Relaxed structures from a DFT study of a C vacancy near the interface of SiO2 on 4H-SiC(1-100)

They can include metastable forms and reference structures, such as a clean host or a free molecule. Learned potentials proposed many of the starting structures, and made any amorphous part.

A periodic cell (C79H4O69Si112, charge +1, net moment 1 μB), relaxed in r2SCAN:
264
Lattice="12.3112 0 0 0 10.0772 0 -0.1149 0.7693 25.09" pbc="T T T"
C 4.541 7.144 0.128
Si 4.518 5.25 0.168
Si 7.702 5.248 0.215
C 1.405 7.133 0.23
H 2.954 10.034 0.155
Si 1.457 5.248 0.316
Si 10.732 5.122 0.391
O 7.823 6.927 0.445
C 10.68 7.008 0.416
C 6.106 4.591 0.986
Si 6.078 2.671 1.107
Si 2.993 2.759 1.109
C 9.15 4.519 1.147
Si 3.024 7.758 1.148
Si 12.256 2.602 1.151
Si 9.138 2.659 1.216
C 12.28 4.496 1.174
C 3.016 4.65 1.172
Si 9.133 7.695 1.213
Si 12.228 7.731 1.219
C 2.972 9.625 1.174
C 9.117 9.579 1.163
C 12.18 9.601 1.18
C 6.118 9.673 1.165
Si 5.741 7.889 1.337
Si 1.445 0.173 2.043
Si 4.528 0.174 2.029
C 1.489 2.062 2.021
C 4.519 2.098 1.982
Si 10.664 0.137 2.091
Si 7.616 0.168 2.095
C 10.694 2.038 2.054
C 7.596 2.065 2.066
Si 3.011 5.223 2.948
Si 6.09 5.191 2.877
Si 9.158 5.182 2.946
C 2.991 7.107 2.92
C 6.094 7.073 2.946
Si 12.257 5.168 2.963
C 9.162 7.08 2.958
C 12.244 7.07 2.958
Si 1.475 2.681 3.817
Si 4.534 2.69 3.791
Si 7.614 2.68 3.835
Si 10.702 2.67 3.834
C 1.482 4.567 3.843
C 4.557 4.578 3.793
C 7.615 4.565 3.805
C 10.702 4.559 3.824
Si 1.469 7.723 3.84
Si 4.535 7.748 3.796
Si 7.625 7.713 3.84
C 1.455 9.612 3.82
C 4.543 9.636 3.818
C 7.622 9.602 3.848
Si 10.703 7.707 3.851
C 10.691 9.594 3.851
Si 3.003 0.17 4.711
Si 6.075 0.171 4.718
Si 9.161 0.158 4.742
Si 12.238 0.161 4.727
C 3.005 2.063 4.696
C 6.073 2.063 4.689
C 9.163 2.054 4.717
C 12.242 2.057 4.707
Si 1.473 5.206 5.623
Si 4.554 5.215 5.584
Si 7.624 5.206 5.597
Si 10.706 5.201 5.609
C 1.473 7.1 5.617
C 4.546 7.11 5.588
C 7.631 7.098 5.605
C 10.707 7.093 5.617
Si 3.006 2.688 6.475
Si 6.086 2.687 6.464
Si 9.173 2.685 6.498
Si 12.24 2.687 6.489
C 3.02 4.577 6.494
C 6.084 4.575 6.466
C 9.171 4.574 6.486
C 12.237 4.576 6.502
Si 3.018 7.725 6.499
Si 6.089 7.728 6.484
Si 9.171 7.724 6.506
Si 12.243 7.723 6.513
C 3.004 9.614 6.487
C 6.092 9.615 6.487
C 9.176 9.612 6.509
C 12.241 9.611 6.501
C 4.551 2.061 7.331
C 1.46 2.063 7.361
C 7.627 2.063 7.355
C 10.715 2.071 7.402
Si 1.468 10.246 7.385
Si 4.55 10.243 7.363
Si 7.634 10.245 7.38
Si 10.715 10.249 7.406
Si 6.09 5.21 8.24
Si 3.024 5.208 8.287
Si 9.178 5.212 8.272
Si 12.232 5.21 8.29
C 3.027 7.103 8.282
C 6.111 7.102 8.254
C 9.18 7.105 8.28
C 12.241 7.103 8.297
Si 1.455 2.684 9.135
Si 4.56 2.69 9.088
Si 7.632 2.693 9.127
C 7.624 4.581 9.102
C 4.563 9.602 9.132
Si 10.721 2.7 9.197
C 1.461 4.574 9.154
C 4.577 4.579 9.172
C 10.698 4.591 9.217
Si 1.483 7.73 9.163
Si 4.589 7.718 9.155
Si 7.643 7.734 9.164
Si 10.7 7.735 9.198
C 1.468 9.616 9.164
C 7.649 9.619 9.153
C 10.727 9.624 9.187
C 3.019 2.033 9.921
C 6.08 2.057 9.963
C 9.165 2.066 10.028
Si 3.027 10.213 10.021
Si 6.098 10.25 10.004
C -0.044 2.088 10.122
Si 9.186 10.26 10.058
Si 12.261 10.262 10.099
Si 1.46 5.225 10.922
Si 7.622 5.224 10.851
C 1.495 7.116 10.938
C 4.638 7.101 10.943
Si 4.622 5.208 10.988
Si 10.695 5.248 11.027
C 7.655 7.122 10.952
C 10.688 7.141 11.009
Si 3.008 2.685 11.62
Si 6.044 2.667 11.715
Si 9.184 2.677 11.801
C 3.008 4.575 11.752
C 9.099 4.552 11.778
Si 3.084 7.685 11.79
Si -0.048 7.762 11.814
Si 6.148 7.79 11.847
C 3.047 9.556 11.809
C 6.114 9.664 11.772
Si -0.037 2.746 11.946
C 6.182 4.54 11.864
C 12.246 4.643 11.934
Si 9.15 7.806 11.894
C -0.039 9.622 11.9
C 9.196 9.684 11.852
C 4.494 2.076 12.584
C 7.578 2.111 12.638
C 1.593 2.034 12.676
C 10.708 2.081 12.727
Si 1.551 10.206 12.721
Si 4.569 10.264 12.659
Si 7.623 10.323 12.682
Si 10.739 10.287 12.8
O 8.678 4.939 13.149
O 3.252 6.916 13.25
O -0.06 7.117 13.32
Si 7.135 4.444 13.525
Si 2.974 5.319 13.459
O 6.357 7.495 13.483
O 8.948 7.56 13.532
Si 0.076 5.517 13.606
H 10.632 2.473 13.752
O 7.283 2.831 13.892
O 2.121 2.507 13.974
Si 3.768 2.76 14.121
H 4.605 9.812 14.066
O 1.546 5.223 14.205
O 7.584 9.725 14.203
O 4.004 4.39 14.321
O 1.73 9.696 14.26
Si 7.629 8.096 14.354
O 10.817 9.83 14.379
O 11.358 5.155 14.791
O 6.652 5.132 14.874
O 4.26 2.054 15.466
Si 1.759 8.982 15.708
O 2.773 7.704 15.828
Si 11.182 9.423 15.903
O 7.628 7.846 15.96
O 0.226 8.526 16.003
Si 11.357 4.723 16.34
O 11.061 3.128 16.359
Si 6.136 5.158 16.397
O 5.085 6.393 16.497
O 9.947 8.702 16.625
O 11.503 0.633 16.821
O 2.288 10.065 16.817
Si 4.244 2.829 16.884
Si 4.007 7.515 16.875
O 5.532 3.772 16.975
O 2.993 3.856 16.976
O 0.482 4.947 17.11
O 10.168 5.488 17.104
O 4.649 9.02 17.099
O 7.456 5.279 17.279
Si 8.496 8.386 17.254
Si 11.723 2.086 17.395
O 0.972 2.433 17.65
Si 1.59 3.93 17.743
Si 3.629 10.151 17.737
O 4.191 1.584 17.926
Si 8.834 5.574 18.01
O 7.799 9.678 18.017
O 3.345 7.117 18.323
O 8.689 7.178 18.36
O 11.049 2.316 18.846
O 8.965 4.429 19.169
O 1.961 4.321 19.274
O 3.327 9.614 19.251
Si 8.107 10.298 19.517
Si 3.538 8.051 19.631
O 9.7 9.897 19.577
O 7.985 1.875 19.811
O 12.035 8.299 20.005
O 5.046 7.801 20.166
Si 8.684 3.324 20.341
Si 11.391 2.268 20.423
Si 10.963 9.482 20.466
O 7.147 9.459 20.572
O 2.32 7.676 20.662
O 11.797 0.741 20.802
Si 1.339 4.379 20.752
O 0.511 5.799 20.831
O 0.289 3.184 20.939
Si 0.764 7.38 20.861
O 10.028 2.807 21.098
Si 6.303 8.161 21.134
O 7.328 6.906 21.321
O 8.014 4.318 21.492
O 10.256 8.876 21.776
O 2.499 4.217 21.89
Si 8.193 5.805 22.145
O 9.791 6.361 22.164
O 0.258 7.773 22.48
O 5.546 8.334 22.567
Si 10.66 7.635 22.666
O 2.831 8.801 23.089
Si 2.741 4.515 23.466
Si 4.417 8.861 23.598
O 0.641 10.193 23.619
O 4.096 5.407 23.74
O 7.704 5.768 23.697
Si 1.304 8.705 23.662
O 4.854 10.444 23.748
O 7.576 0.754 23.847
O 10.422 0.844 23.865
O 1.447 5.438 23.869
H 10.721 5.542 24.048
O 10.551 8.216 24.131
Si 6.101 1.056 24.543
O 2.816 3.261 24.535
Si 11.908 0.989 24.551
Si 8.992 1.138 24.589
O 12.18 2.602 24.75
O 5.941 2.677 24.718
O 8.982 2.763 24.807

A periodic cell (C79H4O69Si112, charge +2), relaxed in r2SCAN:
264
Lattice="12.3112 0 0 0 10.0772 0 -0.1149 0.7693 25.09" pbc="T T T"
Si 7.67 5.222 0.226
Si 4.511 5.253 0.174
C 1.411 7.131 0.23
C 4.604 7.16 0.167
H 3 10.008 0.166
Si 1.457 5.24 0.315
Si 10.725 5.126 0.38
C 10.651 7.016 0.397
O 7.637 7.02 0.554
C 6.095 4.582 0.992
Si 12.264 2.612 1.149
Si 6.086 2.663 1.114
Si 3.002 2.757 1.1
Si 3.011 7.739 1.139
Si 9.138 2.672 1.22
C 9.135 4.549 1.152
C 12.274 4.508 1.173
C 3.018 4.652 1.178
Si 6.066 7.745 1.191
Si 12.225 7.738 1.227
C 3.002 9.604 1.188
C 6.142 9.599 1.165
C 9.13 9.608 1.169
C 12.191 9.608 1.178
Si 9.156 7.747 1.251
Si 1.462 0.173 2.046
Si 4.55 0.179 2.033
C 1.501 2.065 2.016
C 4.534 2.085 1.981
Si 7.623 0.174 2.11
Si 10.684 0.159 2.099
C 7.6 2.069 2.071
C 10.699 2.058 2.053
Si 6.088 5.196 2.896
C 3.012 7.118 2.916
C 6.089 7.095 2.918
Si 3.017 5.227 2.953
Si 9.161 5.194 2.959
Si 12.26 5.176 2.967
C 9.167 7.094 2.965
C 12.251 7.079 2.96
Si 1.485 2.688 3.819
Si 4.543 2.689 3.801
Si 7.62 2.688 3.846
Si 10.71 2.682 3.84
C 1.488 4.577 3.842
C 4.56 4.579 3.796
C 7.618 4.578 3.809
C 10.705 4.572 3.826
Si 1.479 7.732 3.845
Si 4.546 7.739 3.827
C 1.465 9.619 3.82
C 4.558 9.627 3.809
Si 7.626 7.727 3.858
Si 10.717 7.722 3.866
C 7.633 9.611 3.856
C 10.702 9.607 3.852
Si 3.011 0.173 4.714
Si 6.087 0.175 4.729
Si 12.249 0.172 4.735
C 3.015 2.067 4.696
C 6.08 2.067 4.694
C 9.17 2.066 4.72
C 12.252 2.068 4.705
Si 9.173 0.17 4.753
Si 1.48 5.213 5.63
Si 4.561 5.212 5.597
Si 7.631 5.213 5.611
Si 10.713 5.211 5.619
C 1.483 7.108 5.616
C 4.56 7.11 5.592
C 7.639 7.105 5.611
C 10.715 7.103 5.621
Si 3.014 2.694 6.483
Si 6.094 2.693 6.476
Si 9.182 2.695 6.509
Si 12.248 2.697 6.496
C 3.027 4.584 6.497
C 6.092 4.581 6.472
C 9.178 4.585 6.491
C 12.245 4.586 6.504
Si 3.026 7.732 6.507
Si 6.101 7.736 6.499
Si 9.181 7.735 6.518
Si 12.253 7.733 6.522
C 3.016 9.621 6.486
C 6.1 9.622 6.491
C 9.185 9.622 6.513
C 12.251 9.621 6.503
C 4.558 2.069 7.336
C 1.469 2.072 7.363
C 7.636 2.072 7.36
C 10.724 2.08 7.404
Si 1.478 10.255 7.392
Si 4.558 10.252 7.374
Si 7.643 10.256 7.391
Si 10.725 10.259 7.416
Si 3.031 5.216 8.297
Si 6.097 5.218 8.253
Si 9.186 5.223 8.283
Si 12.24 5.22 8.299
C 3.037 7.111 8.282
C 6.119 7.11 8.26
C 9.188 7.116 8.285
C 12.25 7.113 8.299
Si 1.463 2.694 9.144
Si 4.568 2.699 9.098
Si 7.641 2.703 9.138
C 7.633 4.591 9.107
C 4.571 9.611 9.136
Si 10.73 2.711 9.206
C 1.468 4.584 9.158
C 4.584 4.588 9.177
C 10.707 4.602 9.221
Si 1.492 7.74 9.17
Si 4.597 7.728 9.165
Si 7.652 7.745 9.175
Si 10.709 7.746 9.207
C 1.478 9.626 9.167
C 7.658 9.629 9.158
C 10.736 9.635 9.191
C 3.026 2.043 9.926
C 6.088 2.067 9.968
C 9.174 2.077 10.033
Si 3.035 10.224 10.03
Si 6.106 10.261 10.013
C -0.035 2.099 10.126
Si -0.041 10.274 10.107
Si 9.195 10.271 10.067
Si 1.468 5.236 10.931
Si 7.629 5.235 10.86
C 1.503 7.127 10.94
C 4.646 7.112 10.949
Si 4.629 5.218 10.999
Si 10.704 5.26 11.036
C 7.663 7.133 10.957
C 10.696 7.153 11.014
Si 3.016 2.696 11.628
Si 6.052 2.679 11.724
Si 9.193 2.688 11.809
C 3.016 4.586 11.757
C 9.107 4.564 11.783
Si 3.091 7.696 11.797
Si -0.039 7.775 11.819
C 3.055 9.567 11.815
C 6.122 9.675 11.777
C 6.19 4.552 11.869
C 12.253 4.656 11.941
Si 6.156 7.802 11.856
Si 9.158 7.818 11.903
C -0.03 9.634 11.903
C 9.205 9.696 11.857
Si -0.028 2.758 11.956
C 4.502 2.087 12.589
C 7.587 2.122 12.643
C 1.601 2.046 12.683
C 10.717 2.093 12.732
Si 1.559 10.218 12.729
Si 4.577 10.275 12.667
Si 7.631 10.336 12.69
Si 10.748 10.299 12.809
O 8.686 4.953 13.152
O 3.258 6.928 13.255
O -0.047 7.132 13.323
Si 7.145 4.456 13.535
Si 2.981 5.33 13.468
O 6.364 7.506 13.489
O 8.954 7.573 13.539
Si 0.083 5.533 13.616
H 10.64 2.485 13.757
O 7.291 2.843 13.896
O 2.131 2.519 13.979
Si 3.779 2.772 14.127
H 4.613 9.822 14.073
O 1.552 5.233 14.212
O 7.591 9.738 14.208
O 4.015 4.402 14.323
O 1.736 9.705 14.264
Si 7.635 8.11 14.363
O 10.823 9.843 14.385
O 11.358 5.182 14.798
O 6.665 5.147 14.882
O 4.276 2.067 15.471
Si 1.763 8.997 15.717
O 2.776 7.719 15.839
Si 11.187 9.442 15.912
O 7.632 7.865 15.97
O 0.229 8.544 16.013
Si 11.359 4.746 16.346
O 11.066 3.151 16.357
Si 6.144 5.177 16.405
O 5.093 6.413 16.5
O 9.948 8.73 16.637
O 11.508 0.654 16.827
O 2.292 10.085 16.821
Si 4.253 2.847 16.886
Si 4.015 7.533 16.88
O 5.538 3.792 16.983
O 2.997 3.869 16.965
O 0.487 4.97 17.111
O 10.173 5.505 17.122
O 4.654 9.039 17.104
O 7.461 5.3 17.292
Si 8.496 8.412 17.263
Si 11.725 2.11 17.396
O 0.972 2.457 17.663
Si 1.597 3.951 17.736
Si 3.634 10.174 17.738
O 4.196 1.605 17.931
Si 8.837 5.602 18.022
O 7.797 9.705 18.029
O 3.361 7.136 18.334
O 8.691 7.206 18.371
O 11.042 2.346 18.846
O 8.96 4.473 19.202
O 1.977 4.35 19.266
O 3.333 9.639 19.255
Si 8.11 10.332 19.522
Si 3.547 8.079 19.632
O 9.702 9.929 19.582
O 7.991 1.908 19.832
O 12.035 8.321 20.008
O 5.049 7.833 20.191
Si 11.398 2.298 20.417
Si 8.694 3.355 20.359
Si 10.972 9.516 20.458
O 7.154 9.495 20.589
Si 1.352 4.4 20.738
O 2.328 7.709 20.669
O 11.811 0.77 20.796
O 0.523 5.821 20.83
Si 0.774 7.4 20.843
O 0.3 3.209 20.935
O 10.042 2.836 21.11
Si 6.317 8.191 21.136
O 7.349 6.94 21.317
O 8.037 4.348 21.537
O 10.273 8.92 21.781
O 2.512 4.237 21.883
Si 8.218 5.849 22.14
O 9.816 6.395 22.173
O 0.267 7.79 22.481
O 5.58 8.339 22.593
Si 10.687 7.674 22.652
O 2.851 8.787 23.114
Si 2.748 4.525 23.454
Si 4.436 8.863 23.605
O 0.66 10.2 23.626
O 4.096 5.432 23.743
O 7.727 5.883 23.712
Si 1.311 8.708 23.651
O 4.856 10.449 23.755
O 7.589 0.751 23.861
O 10.435 0.861 23.87
O 1.449 5.437 23.871
H 10.7 5.525 24.046
O 10.571 8.241 24.127
Si 6.109 1.044 24.547
Si 11.924 1 24.547
O 2.836 3.271 24.528
Si 9.006 1.16 24.584
O 12.192 2.612 24.75
O 5.954 2.661 24.734
O 8.981 2.784 24.807

A periodic cell (C79H4O69Si112), relaxed in r2SCAN:
264
Lattice="12.3112 0 0 0 10.0772 0 -0.1149 0.7693 25.09" pbc="T T T"
Si 7.591 5.201 0.214
Si 4.52 5.26 0.192
C 1.507 7.167 0.246
C 4.632 7.169 0.193
H 3.037 10.006 0.18
Si 10.757 5.123 0.321
Si 1.477 5.278 0.312
C 10.815 7.001 0.348
O 7.525 6.952 0.595
Si 9.198 7.734 0.976
Si 12.293 2.635 1.148
Si 6.096 2.676 1.144
Si 3.023 2.768 1.119
C 6.068 4.573 1.063
C 9.128 4.57 1.099
Si 3.052 7.747 1.149
C 9.166 9.629 1.139
Si 9.163 2.7 1.191
C 12.299 4.517 1.172
C 3.029 4.661 1.194
Si 6.079 7.734 1.209
Si 12.298 7.744 1.204
C 3.042 9.615 1.207
C 6.179 9.604 1.174
C 12.232 9.622 1.19
Si 1.492 0.181 2.045
Si 4.586 0.185 2.036
C 1.524 2.073 2.03
C 4.552 2.086 2.006
C 10.72 2.074 2.044
Si 7.672 0.174 2.09
Si 10.704 0.164 2.072
C 7.631 2.076 2.065
C 9.185 7.124 2.844
Si 6.09 5.205 2.907
Si 9.169 5.23 2.895
Si 12.275 5.193 2.944
C 3.042 7.128 2.939
C 6.093 7.106 2.948
Si 3.032 5.239 2.958
C 12.287 7.093 2.956
Si 1.502 2.698 3.815
Si 4.561 2.697 3.806
Si 7.647 2.701 3.827
Si 10.726 2.698 3.816
C 1.499 4.587 3.845
C 4.569 4.585 3.819
C 7.64 4.592 3.798
C 10.711 4.588 3.801
Si 1.5 7.739 3.839
Si 4.567 7.747 3.84
Si 7.669 7.731 3.801
Si 10.719 7.726 3.794
C 1.49 9.627 3.826
C 4.582 9.635 3.82
C 7.663 9.619 3.846
C 10.721 9.617 3.837
Si 3.032 0.181 4.708
Si 6.119 0.181 4.712
Si 9.197 0.177 4.731
Si 12.264 0.178 4.714
C 3.031 2.074 4.704
C 6.107 2.075 4.692
C 9.192 2.075 4.714
C 12.265 2.077 4.7
Si 1.493 5.221 5.62
Si 4.573 5.22 5.598
Si 7.652 5.223 5.585
Si 10.722 5.222 5.585
C 1.501 7.115 5.62
C 4.575 7.116 5.608
C 7.665 7.115 5.584
C 10.725 7.114 5.585
Si 3.029 2.701 6.476
Si 6.115 2.701 6.462
Si 9.2 2.703 6.491
Si 12.261 2.704 6.479
C 3.038 4.59 6.503
C 6.112 4.589 6.467
C 9.195 4.591 6.481
C 12.252 4.594 6.494
Si 3.04 7.738 6.505
Si 6.127 7.741 6.478
Si 9.199 7.74 6.488
Si 12.26 7.739 6.494
C 3.034 9.627 6.487
C 6.123 9.628 6.484
C 9.204 9.629 6.502
C 12.265 9.627 6.492
C 4.578 2.075 7.33
C 1.481 2.078 7.358
C 7.655 2.078 7.355
C 10.739 2.086 7.397
Si 1.49 10.26 7.377
Si 4.579 10.257 7.359
Si 7.663 10.261 7.375
Si 10.74 10.264 7.397
Si 6.114 5.223 8.238
C 6.139 7.115 8.249
Si 3.042 5.221 8.29
Si 9.2 5.227 8.264
Si 12.249 5.225 8.28
C 3.049 7.116 8.286
C 9.203 7.121 8.269
C 12.259 7.118 8.285
Si 1.475 2.698 9.131
Si 4.584 2.704 9.084
Si 7.656 2.707 9.125
C 7.648 4.595 9.1
C 4.588 9.616 9.126
C 7.673 9.633 9.149
Si 10.743 2.713 9.189
C 1.476 4.588 9.153
C 4.6 4.594 9.171
C 10.719 4.605 9.212
Si 1.499 7.743 9.159
Si 4.615 7.732 9.151
Si 7.669 7.748 9.159
Si 10.721 7.749 9.188
C 1.489 9.63 9.158
C 10.748 9.638 9.179
C 3.041 2.049 9.916
C 6.102 2.071 9.961
C 9.188 2.079 10.024
Si 3.05 10.228 10.011
Si 6.121 10.264 10
C -0.025 2.1 10.116
Si -0.033 10.273 10.091
Si 9.209 10.273 10.053
Si 7.642 5.237 10.848
Si 1.474 5.238 10.923
C 1.508 7.129 10.936
C 4.66 7.116 10.939
C 7.676 7.135 10.947
Si 4.642 5.222 10.987
Si 10.714 5.26 11.021
C 10.705 7.153 11.001
Si 3.028 2.702 11.615
Si 6.063 2.68 11.715
C 3.025 4.591 11.748
Si 9.205 2.687 11.796
C 9.119 4.563 11.772
Si 3.102 7.701 11.78
Si -0.036 7.77 11.815
Si 6.17 7.804 11.847
C 3.067 9.572 11.796
C 6.132 9.678 11.768
C 9.216 9.696 11.845
Si -0.021 2.758 11.938
C 6.203 4.553 11.862
C -0.053 4.654 11.937
Si 9.169 7.819 11.89
C -0.025 9.632 11.889
C 4.511 2.093 12.587
C 7.599 2.121 12.631
C 1.608 2.051 12.659
C 10.727 2.091 12.724
Si 1.564 10.223 12.697
Si 4.585 10.28 12.655
Si 7.643 10.334 12.678
Si 10.757 10.295 12.802
O 8.701 4.949 13.143
O 3.268 6.933 13.238
O 12.242 7.117 13.319
Si 7.16 4.453 13.525
Si 2.983 5.339 13.456
O 6.381 7.509 13.479
O 8.968 7.572 13.525
Si 0.075 5.519 13.624
H 10.653 2.484 13.748
O 7.308 2.84 13.886
O 2.129 2.523 13.959
Si 3.774 2.781 14.123
H 4.617 9.825 14.06
O 1.557 5.245 14.201
O 1.727 9.711 14.225
O 7.605 9.737 14.197
O 4.012 4.41 14.316
Si 7.654 8.108 14.359
O 10.826 9.831 14.374
O 11.371 5.129 14.813
O 6.681 5.136 14.871
O 4.241 2.092 15.481
Si 1.77 9.011 15.68
O 2.802 7.752 15.774
Si 11.197 9.432 15.908
O 7.657 7.859 15.959
O 0.244 8.537 15.98
O 11.035 3.129 16.44
Si 11.341 4.719 16.379
Si 6.141 5.192 16.39
O 5.119 6.451 16.421
O 9.965 8.706 16.626
O 2.296 10.126 16.747
O 11.533 0.649 16.796
Si 4.037 7.564 16.826
Si 4.218 2.871 16.903
O 5.503 3.822 16.962
O 2.965 3.885 17.029
O 0.465 4.964 17.132
O 10.142 5.485 17.122
O 4.655 9.077 17.059
O 7.445 5.297 17.289
Si 8.516 8.396 17.273
Si 11.713 2.072 17.461
O 0.955 2.456 17.703
Si 3.613 10.187 17.706
Si 1.562 3.958 17.808
O 4.183 1.615 17.929
Si 8.816 5.574 18.049
O 7.811 9.687 18.015
O 3.384 7.126 18.245
O 8.685 7.183 18.371
O 11.041 2.21 18.916
O 8.913 4.424 19.204
O 3.235 9.626 19.179
O 1.893 4.365 19.336
Si 8.095 10.263 19.548
Si 3.429 8.059 19.571
O 9.664 9.838 19.642
O 7.956 1.846 19.843
O 4.897 7.883 20.21
O 11.833 8.225 20.242
Si 8.625 3.311 20.383
Si 11.345 2.208 20.511
O 2.193 7.61 20.473
O 7.099 9.393 20.547
Si 10.802 9.412 20.716
Si 1.272 4.382 20.828
O 11.66 0.695 20.988
O 0.269 3.13 20.97
O 0.45 5.774 20.996
Si 0.692 7.378 21.012
O 9.986 2.834 21.129
Si 6.207 8.132 21.116
O 7.025 6.736 21.221
O 7.888 4.255 21.527
O 2.485 4.181 21.922
O 9.927 8.994 21.971
Si 7.913 5.764 22.184
O 9.329 6.526 22.406
O 0.687 7.912 22.519
O 5.619 8.35 22.618
O 2.978 8.91 23.143
Si 9.498 8.035 23.21
Si 2.752 4.512 23.48
Si 1.422 8.771 23.643
Si 4.511 8.905 23.642
O 7.297 5.679 23.724
O 0.808 10.298 23.692
O 7.629 0.84 23.841
O 4.099 5.427 23.765
O 4.939 10.488 23.767
O 10.503 0.874 23.886
O 1.46 5.412 23.902
H 10.697 5.413 24.025
O 10.962 8.08 24.058
Si 11.997 1.016 24.555
Si 6.17 1.082 24.562
Si 9.06 1.185 24.568
O 2.869 3.261 24.558
O -0.08 2.637 24.762
O 5.972 2.693 24.763
O 9.036 2.813 24.785
